Formula  Symmetry  Theory  Result
orthorhombic Cl1 Mg2 O4 P1  Pna2$_1$  DFT-r2SCAN  11 component of the elastic stiffness tensor in Voigt notation 143 GPa; 12 component of the elastic stiffness tensor in Voigt notation 57.2 GPa; 13 component of the elastic stiffness tensor in Voigt notation 45.8 GPa; 22 component of the elastic stiffness tensor in Voigt notation 122 GPa; 23 component of the elastic stiffness tensor in Voigt notation 54.3 GPa; 33 component of the elastic stiffness tensor in Voigt notation 161 GPa
monoclinic Cs1 O5 Se1 V1  P2$_1$  DFT-r2SCAN  11 component of the elastic stiffness tensor in Voigt notation 34.0 GPa; 12 component of the elastic stiffness tensor in Voigt notation 17.8 GPa; 13 component of the elastic stiffness tensor in Voigt notation 18.6 GPa; 22 component of the elastic stiffness tensor in Voigt notation 49.9 GPa; 23 component of the elastic stiffness tensor in Voigt notation 29.3 GPa; 33 component of the elastic stiffness tensor in Voigt notation 47.0 GPa
monoclinic Mg3 Se1 Te2  Cc  r²SCAN+rVV10 and r²SCAN  44 component of the elastic stiffness tensor in Voigt notation 12.5 GPa; 55 component of the elastic stiffness tensor in Voigt notation 12.4 GPa; 66 component of the elastic stiffness tensor in Voigt notation 16.7 GPa; 15 component of the elastic stiffness tensor in Voigt notation 6.1 GPa; 25 component of the elastic stiffness tensor in Voigt notation -5.9 GPa; 35 component of the elastic stiffness tensor in Voigt notation 0.0 GPa
tetragonal Ga1 La1 O4 Sr1  I4mm  DFT-r2SCAN  11 component of the elastic stiffness tensor in Voigt notation 251 GPa; 12 component of the elastic stiffness tensor in Voigt notation 84.9 GPa; 13 component of the elastic stiffness tensor in Voigt notation 121 GPa; 33 component of the elastic stiffness tensor in Voigt notation 249 GPa; 44 component of the elastic stiffness tensor in Voigt notation 85.9 GPa; 66 component of the elastic stiffness tensor in Voigt notation 87.8 GPa
AgZnGaTe3  Cm  r²SCAN+rVV10 and r²SCAN  11 component of the elastic stiffness tensor in Voigt notation 86.1 GPa; 12 component of the elastic stiffness tensor in Voigt notation 29.5 GPa; 13 component of the elastic stiffness tensor in Voigt notation 36.3 GPa; 22 component of the elastic stiffness tensor in Voigt notation 77.3 GPa; 23 component of the elastic stiffness tensor in Voigt notation 38.6 GPa; 33 component of the elastic stiffness tensor in Voigt notation 78.5 GPa
tetragonal Al1 Bi1 Hf2 Pt2  I$\bar{4}$2d  DFT-r2SCAN  11 component of the elastic stiffness tensor in Voigt notation 214 GPa; 12 component of the elastic stiffness tensor in Voigt notation 107 GPa; 13 component of the elastic stiffness tensor in Voigt notation 103 GPa; 33 component of the elastic stiffness tensor in Voigt notation 214 GPa; 44 component of the elastic stiffness tensor in Voigt notation 72.5 GPa; 66 component of the elastic stiffness tensor in Voigt notation 71.4 GPa
monoclinic Ba2 Se5 Te1  Cm  r²SCAN+rVV10 and r²SCAN  11 component of the elastic stiffness tensor in Voigt notation 51.6 GPa; 12 component of the elastic stiffness tensor in Voigt notation 22.8 GPa; 13 component of the elastic stiffness tensor in Voigt notation 22.4 GPa; 22 component of the elastic stiffness tensor in Voigt notation 74.0 GPa; 23 component of the elastic stiffness tensor in Voigt notation 21.2 GPa; 33 component of the elastic stiffness tensor in Voigt notation 48.4 GPa
Y3Cu3Sb4  I-43d  DFT-r2SCAN  11 component of the elastic stiffness tensor in Voigt notation 156 GPa; 12 component of the elastic stiffness tensor in Voigt notation 45.3 GPa; 44 component of the elastic stiffness tensor in Voigt notation 53.8 GPa